Computed values

DFT (LDA) gives the (010) Sr5SnSe6 surface (C2/m) (6.5 Å thick film) an ionization potential (IP) of 3.03 eV.
PBEsol+D3 gives the (010) In3Ga2As4Sb surface (Cm) (8.5 Å thick film) an ionization potential (IP) of 4.92 eV.
DFT-PBEsol predicts that the (100) InGa5N6 surface (C2) (4.9 Å thick film) has an ionization potential (IP) of 5.71 eV.
DFT-HSE06 predicts that the (311) RaF2 surface (Fm-3m) (9.5 Å thick film) has an ionization potential (IP) of 7.21 eV.
DFT-HSE06 gives the (100) surface of Cu2MnSiS4 (I-42m) (10.6 Å film) an ionization potential (IP) of 6.89 eV.
DFT-PBEsol gives the (100) surface of Hg3ZnSe4 (I-42m) (15.0 Å film) an ionization potential (IP) of 5.93 eV.
N12 predicts that the (010) Na2CN2 surface (C2/m) (19.8 Å thick film) has an ionization potential (IP) of 4.10 eV.
DFT-HSE06 predicts that the (11-20) Na4BaAs2 surface (R-3m) (12.5 Å thick film) has an ionization potential (IP) of 3.57 eV.
r2SCAN+D3(BJ) gives the (11-20) Li3CuCl4 surface (R3m) (7.6 Å thick film) an ionization potential (IP) of 5.24 eV.
DFT-PBEsol predicts that the (001) RbNaCdO2 surface (C2/c) (4.8 Å thick film) has an ionization potential (IP) of 3.53 eV.
DFT-PBEsol gives the (100) BaAgSeF surface (P4/nmm) (4.3 Å thick film) an ionization potential (IP) of 4.17 eV.
BEEF-vdW gives a neutral S-site vacancy (site 4 of 4) in a sheet of ScPS4 (36-atom simulation cell) (remark: doubtful) an ionization potential (IP) of 6.45 eV.
DFT-r2SCAN gives the (100) Cd2Zn3S3Se2 surface (Imm2) (4.0 Å thick film) an ionization potential (IP) of 6.04 eV.
HISS gives the (100) Si2CSn surface (Fmm2) (16.5 Å thick film) an ionization potential (IP) of 5.22 eV.
r2SCAN+rVV10 gives the (11-20) Ca2AsI surface (R-3m) (6.5 Å thick film) an ionization potential (IP) of 3.76 eV.
HISS gives the (11-20) CsHgInCl6 surface (P312) (10.1 Å thick film) an ionization potential (IP) of 8.85 eV.
DFT-PBEsol gives the (010) SrCuInSe3 surface (P2_1/m) (8.1 Å thick film) an ionization potential (IP) of 5.00 eV.
DFT-PBEsol gives the (100) inverse perovskite Sr3GeO surface (Pnma) (14.2 Å thick film) an ionization potential (IP) of 1.89 eV.
r2SCAN+rVV10 predicts that an ultrathin sheet of ordered In0.25Ga0.75Se (remark: doubtful) has an ionization potential (IP) of 6.18 eV.
DFT-PBEsol gives the (010) YNbN2O surface (Pmc2_1) (12.3 Å thick film) an ionization potential (IP) of 5.27 eV.
BEEF-vdW predicts that an ultrathin sheet of BiSb2GaTe6 (Cm) (1 layer thick) has an ionization potential (IP) of 5.06 eV.
rMS-RPBEl predicts that the (10-10) NaN3 surface (R-3m) (5.3 Å thick film) has an ionization potential (IP) of 3.99 eV.
HSEsol predicts that a sheet of PbZnSeTe (P3m1) (3 layers) (remark: doubtful) has an ionization potential (IP) of 5.46 eV.
DFT-HSE06 predicts that the (100) RbSrSb surface (P4/nmm) (5.6 Å thick film) has an ionization potential (IP) of 2.63 eV.
r2SCAN+D3(BJ)-ATM predicts that the (100) K3InBr4 surface (I4/mmm) (16.3 Å thick film) has an ionization potential (IP) of 4.57 eV.
DFT-r2SCAN gives the (11-20) surface of Sr2YSbO6 (R-3) (8.8 Å film) an ionization potential (IP) of 5.89 eV.
DFT-r2SCAN gives the (100) surface of Ca4FeO5 (I4/m) (14.7 Å film) an ionization potential (IP) of 1.71 eV.
HISS gives the (010) SrNiF4 surface (Cmc2_1) (14.3 Å thick film) (remark: not the ground state) an ionization potential (IP) of 8.59 eV.
DFT-HSE06 predicts that the (100) surface of Cd5HgTe6 (C2) (20.7 Å film) has an ionization potential (IP) of 5.60 eV.
MS1 predicts that the (010) surface of AgBi2Se3Cl (P21/m) (6.1 Å film) has an ionization potential (IP) of 5.42 eV.
DFT-PBEsol predicts that the (100) surface of In2GaPSb2 (I-4m2) (10.9 Å film) has an ionization potential (IP) of 4.53 eV.
r2SCAN+D3(BJ) gives a sheet of HfPtS4 (C2/m) (1 layer) an ionization potential (IP) of 6.44 eV.